DFT results

| formula | symmetry | case | functional | remark | result |
|---|---|---|---|---|---|
| NaPd | R-3m | - | DFT (r2SCAN) | - | density 5.41 g/cm^3; cohesive energy of the solid 2.64 eV per atom; electronic density of states at the Fermi level N(E_F) 0.182 per eV per atom |
| CdSiSe2S | C222_1 | - | hybrid DFT (HSE06) | - | calculated band gap E_g 3.19 eV |
| BaMn2P2 | I4/mmm | - | r2SCAN+rVV10 | - | largest principal effective mass of holes 1.60 m_0; separation ΔE between the top valence band and the next lower band at the hole band edge 0.22 eV; minimum energy separation to the next conduction band for states near the CBM 0.22 eV; minimum VB1–VB2 splitting over states near the VBM 0.04 eV; abs(E_c↑ − E_c↓) 0.00 eV; energy separation between the VBM and the opposite-spin valence band edge 0.00 eV |
| Ca2RhH5 | P4/mmm | - | DFT (r2SCAN) | - | mean atomic volume 11.7 Å³ per atom |
| Li2Sb | Pmmn | wavelength: 555, thickness: 10 | PBEsol, from the optical spectrum | - | ω_p,intra 5.27 eV |
| CdZn(SeCN)4 | P1 | - | DFT (r2SCAN) | without LO-TO splitting | highest-frequency Γ mode without LO–TO splitting 2170 cm-1 |
| ilmenite-type ZnGeO3 | R-3 | - | DFT (r2SCAN) | - | heat of formation -1.76 eV per atom |
| Pd2PtGa6 | P-3m1 | - | DFT (r2SCAN) | - | mean atomic volume 17.3 Å³ per atom |
| Na2AsS2Cl | Pc | - | rev-vdW-DF2 | - | mean atomic volume 23.0 Å³ per atom |
| Hf2Ge2Te5Se | Cm | gap: G0W0, wavelength: 1064, thickness: 500 | r2SCAN+rVV10 with independent particles and G0W0's gap | - | polarization anisotropy of the absorption onset 0.39 eV; maximum theoretical power conversion efficiency (PCE) of a solar absorber layer 500 nm thick 17.8 %; IPA optical dielectric constant 12.93 |
| Li2AuSn2 | I41/amd | - | DFT (r2SCAN) | - | a* − b* 14 |
| Li3SnSb3Te7 | R3 | - | r2SCAN+rVV10 | - | density 5.76 g/cm^3; energy above the convex hull of competing phases 15 meV atom⁻¹; cohesive energy of the solid 2.92 eV per atom |
| LiZnAl | Imma | wavelength: 200, thickness: 10 | r2SCAN, for the best-conducting or the mean polarisation | above a zero of ε1 at 0.80 eV that is too damped to count | energy of the lowest-lying plasmon mode for the most conducting or the mean polarization 12.78 eV |
| LuHf2Nb3In2 | P4/mmm | - | DFT (LDA) | - | mean atomic volume 19.8 Å³ per atom |
| Cs2Li5P2 | P-3m1 | - | DFT (r2SCAN) | - | net magnetization 0.00 Bohr magnetons per atom |
| SrCu4Sb2 | R-3m | - | DFT (r2SCAN) | - | density 7.16 g/cm^3; energy above the convex hull of competing phases 64 meV atom⁻¹; cohesive energy of the solid 3.50 eV per atom; electronic density of states at the Fermi level N(E_F) 0.28 per eV per atom |